Relaxed structures from a DFT study of a free-standing (112) film of 8 cation layers cut from tetragonal (P42/nmc) ZrO2; indexed on a 3.6 × 3.6 × 5.2 Å cell, with 1 × (O added as a peroxide) on each face per 37 Å² cell

They can include metastable forms, forms that only their symmetry keeps from distorting, and reference structures, such as a clean host or a free molecule. Many lattices were held, and may come from another functional. Learned potentials proposed many of the starting structures, and made any amorphous part.

A film (34 O and 16 Zr atoms), relaxed in r2SCAN+rVV10:
50
Lattice="5.0837 0 0 0 7.2749 0 0 0 28.6" pbc="T T F"
O 1.82 2.93 7.014
O 1.781 1.515 7.12
O 3.944 5.821 8.047
Zr 2.758 0.316 8.394
Zr 2.734 4.113 8.357
O 1.509 5.898 8.358
O 3.818 2.251 8.548
O 1.319 3.746 9.834
Zr 0.122 5.83 9.777
O 1.4 0.697 10.014
O 3.951 0.182 10.13
Zr 4.969 2.215 10.193
O 3.851 4.271 10.235
O 1.062 5.738 11.638
O 3.598 2.151 11.711
Zr 2.432 0.429 11.906
Zr 2.438 4.102 11.886
O 1.092 2.436 12.072
O 3.482 5.997 12.268
O 1.117 0.307 13.499
O 3.73 3.901 13.535
Zr 4.975 5.927 13.665
Zr 4.983 2.271 13.766
O 1.201 4.299 13.845
O 3.675 0.677 13.861
O 1.175 2.116 15.407
Zr 2.497 4.176 15.449
O 3.794 5.765 15.389
Zr 2.509 0.525 15.579
O 3.742 2.563 15.685
O 1.255 6.17 15.687
O 4.043 0.475 16.917
O 1.308 4.036 17.137
Zr 5.043 2.316 17.349
Zr 5.054 6.045 17.327
O 3.927 4.279 17.542
O 1.368 0.665 17.664
O 3.659 2.147 19.017
Zr 2.484 4.23 18.966
O 3.597 6.297 19.077
O 1.049 5.769 19.214
O 1.101 2.667 19.334
Zr 2.222 0.605 19.594
O 3.422 4.196 20.712
O 0.525 0.574 20.815
Zr 4.806 2.591 20.837
Zr 4.774 5.888 20.814
O 3.115 1.333 21.501
O 3.115 7.147 21.528
O 0.605 4.259 21.586
